We ran r2SCAN+D3(BJ) on silver tellurite (Ag$_{2}$TeO$_{3}$) (Pma2, no. 28) and found that its density is 7.442 g/cc, its mean nearest-neighbour (NN) spacing is 2.081 Å, its lattice parameter a is 10.36 Å, its lattice parameter b is 5.242 Å, its unit-cell edge length c is 3.215 Å and its average first-shell bond length around the Ag site is 2.247 Å. We ran DFT-r2SCAN on Fe$_{2}$Mn$_{3}$NaO$_{8}$ (R3m, no. 160) and found that its net magnetization is 0.8 Bohr magnetons per atom. When Bi$_{2}$Sb$_{2}$S$_{3}$Te$_{3}$ (Cm, no. 8) (under uniaxial strain of -1.5% in the [010] direction) is calculated with PBE+D3(BJ), the mean atomic volume is 28 Å³/atom. When rock-salt InAs (Fm-3m) (+0.8% uniaxial strain along [110]) is calculated with PET-MAD-S 1.6 (machine-learned potential), the strain energy per atom is 0.285 meV/atom and the uniaxial stress (+ tensile, − compressive) is 0.490 GPa. When GaY$_{3}$O$_{6}$ (Cmc2$_{1}$, no. 36) (under uniaxial strain of +1% in the [001] direction) is calculated with DFT-PBEsol, the conduction-band effective mass is 0.45 mₑ. When Ga$_{3}$In$_{2}$ScN$_{6}$ (P31m, no. 157) is calculated with DFT (LDA) (remark: doubtful: it includes the strain energy of another functional's geometry), the E$_{form}$ is -0.7 eV/atom. We ran DFT-PBEsol on NbAgS$_{3}$ (R3, no. 146) (R3 ordered phase, 50% dissimilar pairs) and found that its E$_{form}$ is -0.6 eV/atom. When ordered SnS$_{1.5}$Te$_{0.5}$ (P3m1, no. 156) is calculated with PBE+D3(BJ), the DOS near E$_{F}$ (about ±0.4 eV) is 0.267 states/eV per atom. When HgBaSe$_{2}$ (R-3m, no. 166) is calculated with DFT-PBEsol, the wavenumber of the lowest-lying optical phonon at the Brillouin zone centre (negative if imaginary) is 51.23 cm-1. We ran optB88-vdW on NaCl-type lutetium monosulfide and found that its compression modulus is 113 GPa. When Ni$_{2}$FeLi$_{3}$O$_{6}$ (C2/m, no. 12) is calculated with PBE+U, the net magnetization is 0.6 Bohr magnetons per atom. When InScO$_{3}$ (R32, no. 155) (biaxially strained by +2% in the (0001) plane) is calculated with DFT-HSE06, the calculated bandgap is 4.2 eV.